First-principles data

According to r²SCAN+rVV10+SOC, a Ga substitutional on Sn (GaSn) (6-fold site) in Sn3RuSr (space group I4mm, tetragonal) (1 out of 15) (remark: doubtful: the cells may differ in a second way, such as a distortion that only some of them made, so their differences needn't come from the stated change) has a density of states within about 0.4 eV of the Fermi energy of 0.545 states/eV per atom. At the HSE06 level, TaNi3 (space group Pm-3n) shows a density of states within about 0.4 eV of the Fermi energy of 0.523 states/eV per atom. At the r2SCAN level, a neutral Zr interstitial in Zr6IrSb2 (space group P31m) (27-atom cell) shows a density of states within about 0.4 eV of the Fermi energy of 0.691 states/eV per atom. At the r²SCAN+SOC level, neutral interstitial Ga (Ga_i) in Ga3CaBa3 (space group P6_3/mmc, hexagonal) (42-atom host supercell) shows a density of states within about 0.4 eV of the Fermi energy of 0.552 states/eV per atom. At the r²SCAN+rVV10 level, Ga substituting for Si (9-fold site) in LaNi6Si4 (space group P-6m2) (1 in 12) shows a density of states within about 0.4 eV of the Fermi energy of 0.538 states/eV per atom. According to PBEsol, a neutral As vacancy (5-fold site) in La2Ir4GaAs3 (space group P-4m2) (30-atom cell) has a density of states within about 0.4 eV of the Fermi energy of 0.516 states/eV per atom. According to r2SCAN, neutral interstitial Sb (Sb_i) in Cu6CaSb4 (space group P3, trigonal) (33-atom host supercell) has a density of states within about 0.4 eV of the Fermi energy of 0.360 states/eV per atom. At the r2SCAN level, a neutral C vacancy (VC) (next to 6 Hf) in ZrHfCS (space group P-3m1, trigonal) (32-atom host supercell) shows a density of states within about 0.4 eV of the Fermi energy of 0.318 states/eV per atom. At the PBEsol level, A15 Mo3Ge (space group Pm-3n, cubic) shows a density of states within about 0.4 eV of the Fermi energy of 0.505 states/eV per atom. At the HSE06 level, a neutral H interstitial in Sc4O5 (space group I4/m) (36-atom cell) shows a density of states within about 0.4 eV of the Fermi energy of 0.233 states/eV per atom. At the PBEsol level, In substituting for Zn in ScHfRhZn (space group P4mm) (1 in 8) shows a density of states within about 0.4 eV of the Fermi energy of 0.681 states/eV per atom. At the r²SCAN+D3(BJ) level, Pd substituting for Ti in corundum-type Ti2O3 (space group R-3c) (1 in 16) shows a density of states within about 0.4 eV of the Fermi energy of 0.463 states/eV per atom. According to PBEsol, the neutral C interstitial (C_i) in Pd8Si2P (space group P-1, triclinic) (33-atom host supercell) has a density of states within about 0.4 eV of the Fermi energy of 0.307 states/eV per atom. According to PBEsol, PdPtLa2Mg4 (space group Amm2, orthorhombic) has a density of states within about 0.4 eV of the Fermi energy of 0.575 states/eV per atom. At the PBEsol level, Ag3Yb5 (space group Fmmm, orthorhombic) (remark: doubtful) shows a density of states within about 0.4 eV of the Fermi energy of 6.794 states/eV per atom. At the r2SCAN level, a neutral Ga antisite on the Al site (GaAl) in ordered ScGa2.5Al0.5 (space group Pbam, orthorhombic) (32-atom host supercell) shows a density of states within about 0.4 eV of the Fermi energy of 0.348 states/eV per atom. According to optPBE-vdW, a neutral Ga vacancy (VGa) (4-fold site) in Ga7Pt2Sc (space group I4/mmm, tetragonal) (30-atom host supercell) has a density of states within about 0.4 eV of the Fermi energy of 0.345 states/eV per atom. At the r2SCAN level, a neutral Fe antisite on the Pt site (FePt) in Ni3Pt2Fe3 (space group Pmmm, orthorhombic) (32-atom host supercell) shows a density of states within about 0.4 eV of the Fermi energy of 0.612 states/eV per atom, a degree of spin polarisation around E_F of -55.93 %, a net spin magnetic moment per cell of 51.59 Bohr magnetons and a largest on-site spin moment of 3.308 Bohr magnetons. At the SG4 level, ScHf2Pt2 (space group P4/mbm) shows a density of states within about 0.4 eV of the Fermi energy of 0.911 states/eV per atom. According to PBEsol, Fe2CaBaO6 (space group P4/mmm, tetragonal) has a density of states within about 0.4 eV of the Fermi energy of 0.247 states/eV per atom, a degree of spin polarisation around E_F of -33.77 % and a largest on-site spin moment of 2.668 Bohr magnetons. At the LDA level, a neutral Ni antisite on the Si site (NiSi) (site 7 of 8) in NiPtTi6Si8 (space group Pm, monoclinic) (32-atom host supercell) shows a density of states within about 0.4 eV of the Fermi energy of 0.628 states/eV per atom. At the PBEsol level, a Hg substitutional on In (HgIn) (site 2 of 3) in In4Pd3RhSr2 (space group C222, orthorhombic) (1 out of 12) shows a density of states within about 0.4 eV of the Fermi energy of 0.505 states/eV per atom. At the PBEsol level, a neutral C vacancy (VC) in Ti4C2AsSe (space group P-6m2, hexagonal) (32-atom host supercell) shows a density of states within about 0.4 eV of the Fermi energy of 0.483 states/eV per atom. At the AM05+U level, Ti4CaO8 (space group R-3m, rhombohedral) shows a density of states within about 0.4 eV of the Fermi energy of 0.434 states/eV per atom. According to r²SCAN+SOC, neutral interstitial Ba (Ba_i) in Pd3Ba4 (space group I-43d, cubic) (28-atom host supercell) has a density of states within about 0.4 eV of the Fermi energy of 0.606 states/eV per atom. According to vdW-DF2, Cu4AgTb (space group F-43m, cubic) has a density of states within about 0.4 eV of the Fermi energy of 1.107 states/eV per atom, a degree of spin polarisation around E_F of -59.34 % and a largest on-site spin moment of 5.685 Bohr magnetons. According to HSE06, a neutral Ca vacancy (VCa) (13-fold site) in AgPd2Ca3 (space group P4/mmm, tetragonal) (24-atom host supercell) has a density of states within about 0.4 eV of the Fermi energy of 0.324 states/eV per atom. According to PBEsol, Al5Pt (space group I4/mcm, tetragonal) has a density of states within about 0.4 eV of the Fermi energy of 0.244 states/eV per atom. At the HSE06 level, a P substitutional on S (PS) (next to 2 Cu and 2 Fe) in Fe2CuS3 (space group Pnma, orthorhombic) (1 out of 12) (remark: doubtful: it relaxed to a cell whose proportions differ from the given one's by over 8%) shows a density of states within about 0.4 eV of the Fermi energy of 0.263 states/eV per atom. At the PBEsol level, a Hf substitutional on Ti (HfTi) in Ti6N (space group C2/m, monoclinic) (1 out of 24) shows a density of states within about 0.4 eV of the Fermi energy of 0.967 states/eV per atom. According to r2SCAN, an In substitutional on Fe (InFe) in Rh2FeS4 (space group I4_1/amd, tetragonal) (1 out of 4) has a density of states within about 0.4 eV of the Fermi energy of 0.304 states/eV per atom, a degree of spin polarisation around E_F of -87.43 %, a net spin magnetic moment per cell of 11 Bohr magnetons and a largest on-site spin moment of 3.280 Bohr magnetons. At the HSE06 level, Pd4Pt5FeMg4 (space group C2/m, monoclinic) (dopants on nearby sites) shows a density of states within about 0.4 eV of the Fermi energy of 0.313 states/eV per atom, a degree of spin polarisation around E_F of -6.64 %, a net spin magnetic moment per cell of 7.992 Bohr magnetons and a largest on-site spin moment of 3.559 Bohr magnetons.